Formula & Space group & Case & Functional & Calculated band gap [eV] \\
\hline
monoclinic Al2 B3 P5 & Cm & (010) face, 5.1 Å film & HSE06@PBE & 0.74 \\